| compound | system | theory | remark | lower limit of log10 of the uptake rate on Cu(111) over that on ZrO2 (150 °C) | lower limit of log10 of the uptake rate on Cu(111) over that on ZrO2 (250 °C) | lower limit of log10 of the uptake rate on Cu(111) over that on ZrO2 (350 °C) | upper limit of log10 of the uptake rate on Cu(111) over that on ZrO2 (150 °C) | upper limit of log10 of the uptake rate on Cu(111) over that on ZrO2 (250 °C) | upper limit of log10 of the uptake rate on Cu(111) over that on ZrO2 (350 °C) |
|---|---|---|---|---|---|---|---|---|---|
| bare Cu(111) versus hydroxylated monoclinic ZrO2(-111), with 4.5 bridging OH per nm² | initial uptake of HfCl4 after the inhibitor butylphosphonic acid (100 Pa; a full layer wherever it stays), precursor at 10 Pa | transition-state theory on r²SCAN+rVV10 (no better than guessing on published processes) | this method missed its lab check on sticking probabilities; first steps on ideal surfaces, not a film's selectivity; the limits are for a further step that takes 1 s or no time; this approach missed its lab check on selectivity; uptake on Cu(111) is rough; uptake on ZrO2 is rough | -15.8 | -10.2 | -10.7 | -2.5 | -2.1 | -1.8 |